DFT results

formula, space group, system, functional, remark, surface energy [J/m²], expt.
Zr6Os2Ir, I4/mmm, (109) surface, DFT (r2SCAN), -, 1.77, -
LiHfO(AsO4), #62, (1 0 1) facet, DFT (r2SCAN), -, 0.98, -
Sr4Ta3VO12(1 0 0) slab, #229, -, DFT (r2SCAN), -, 1.28, -
Ni2Ir2Pt(1 0 3) slab, #139, without spin polarization, DFT (PBEsol), -, 2.65, -
PF3(0 2 1) slab, #62, -, r2SCAN+rVV10, -, 0.07, -
half-Heusler NbIrGe(3 1 1) slab, -, -, DFT (r2SCAN), may be polar, 2.67, -
Hf3TiNi4Ge4(1 0 2) slab, #121, without spin polarization, DFT (r2SCAN), -, 2.37, -
NdLuSc2O6(0 0 1) slab, #31, -, DFT (r2SCAN), -, 1.57, -
Pb2S3, C2/m, (112) surface, r2SCAN+rVV10, perhaps lowered by a distortion, 0.30, -
ScFe3Co4(3 2 1) slab, #229, -, DFT (r2SCAN), -, 2.52, -
Fe2CoIr(3 3 1) slab, #225, -, DFT (r2SCAN), -, 2.52, -
AgSn2Sb3, Cc, (010) surface, r2SCAN+rVV10, -, 0.59, -
AgO(2 0 -1) slab, #15, -, DFT (PBEsol), -, 0.90, -
KBaBi(0 0 1) slab, #62, -, r2SCAN+rVV10, -, 0.48, -
Ti2Ta2Ga5Sb3(0 2 1) slab, #3, -, r2SCAN+rVV10, -, 1.46, -
NaLi3CuAgSb2(1 0 1) slab, #25, -, r2SCAN+rVV10, -, 0.58, -
WRe2C2(10-11) slab, #194, -, DFT (r2SCAN), -, 3.74, -
Ga3Si6P3N16(2 -1 0) slab, #1, -, DFT (r2SCAN), may be polar, 2.37, -
Mg9Ag6Sb8(1 1 1) slab, #216, -, DFT (r2SCAN), -, 0.36, -
4H-Ge(10-11) slab, -, -, DFT (r2SCAN), -, 1.16, Ge (Fd-3m): surface energy = 1.06 J/m² ({111} implied)
SrZnBiH, P4/nmm, (103) surface, DFT (r2SCAN), -, 0.54, -
forsterite (Mg2SiO4), #62, (1 2 1) facet, DFT (r2SCAN), -, 1.53, -
Mo3Sb5Te2(1 1 0) slab, #139, -, r2SCAN+rVV10, may be polar, 1.31, -
AgSi2As3, Cc, (11-1) surface, r2SCAN+rVV10, -, 0.67, -
Hf2AlSi2(1 2 1) slab, #71, -, DFT (r2SCAN), -, 1.39, -
NbMo2C2(1 3 0) slab, #63, -, DFT (PBEsol), -, 2.22, -
La2Rh3PdGe4(1 0 2) slab, #115, -, DFT (r2SCAN), -, 1.12, -
Be5CO5(6 0 1) slab, #8, -, DFT (r2SCAN), may be polar, 1.78, -
AgIn2AsTe2(0 0 1) slab, #119, -, r2SCAN+rVV10, -, 0.32, -
Bi8Zr3Ti5O28, P1, (011) surface, DFT (r2SCAN), -, 0.87, -
Ca3Mg2O2N2(10-17) slab, #166, -, DFT (r2SCAN), -, 0.92, -
NbSbF10(1 1 1) slab, #2, -, r2SCAN+rVV10, -, 0.14, -